Calculated properties

Calculations on a neutral Zn atom interacting with a neutral Lu atom in vacuum (most stable electronic state found, E = 0 for the dissociated atoms) with scalar-relativistic PBE0 (remark: not checked against measurements) yield an interatomic potential at 2.4 Å of 0.344 eV, an interatomic potential at 2.6 Å of -0.141 eV and an interatomic potential at 2.8 Å of -0.337 eV.
With r2SCAN+rVV10 with PBEsol's Born charges and ε∞, we obtain for rutile-phase TiO2 with 2 substitutional Ge on the Ti sublattice per 8-formula-unit supercell (one quasirandom arrangement, zero-stress geometry, space group Cm (No. 8), ideal rutile axis convention a ≤ b, one domain, strain clamped, 0 K) (remark: this method missed its lab check; a very soft mode makes the permittivity uncertain along one axis; functionals disagree on whether it's polar; undoped rutile TiO2 comes out much too soft) a lowest principal value of the static dielectric constant κ of 68.3, an intermediate principal value of the static permittivity tensor of 248 and a highest principal value of the static permittivity tensor of 317.
Calculations on L1₁-ordered PtCu (cell and coordinates from the r²SCAN meta-GGA) with r2SCAN yield a ballistic conductance per unit area across the (0001) plane of 0.505 ×10¹⁵ S/m², a ballistic conductance per unit area across the (10-10) plane of 1.00 ×10¹⁵ S/m², a ballistic conductance per unit area across the (11-20) plane of 1.04 ×10¹⁵ S/m² and a ballistic conductance per unit area across the (10-11) plane of 1.01 ×10¹⁵ S/m².
Calculations on the reaction O-AlMe2* + NH3 → O-AlMe(NH2)* + CH4 (co-reactant's ligand exchange; following O-H* + AlMe3 → O-AlMe2* + CH4; the grafted Al is bonded to one O and one OH of the surface) on α-cristobalite SiO2(101) surface with a single-silanol density of 4.9 nm⁻² (surface supercell of 1.63 nm²) with r2SCAN+rVV10 (remark: not checked against measurements) yield an adsorption energy before reaction (negative if bound) of -0.99 eV, a reaction energy ΔE, separated reactants → separated products, at the most favorable site found of -1.23 eV and a reaction energy ΔE, separated reactants → adsorbed products (before desorption) of -0.60 eV.